Computed values

crystal  space group  theory  γ_surf [J m⁻²]
Ti2MoC2 (010)  C2/m  r2SCAN  1.93